First-principles data

Q: What does ωB97M-V//ωB97X-D3(BJ) give for the gas-phase dissociative electron attachment e⁻ + SiHI → SiH⁻ + I (remark: not checked against measurements)?
A: The Eth (thermochemical, 0 K) is 1.86 eV.